First-principles data

- W_3 on clean monoclinic ZrO₂(-111): r²SCAN+rVV10 (remark: this method missed its lab check; reactions weren't searched for, so a lower one may exist) energy of the configuration with broken surface bonds relative to the lowest-energy intact one -0.32 eV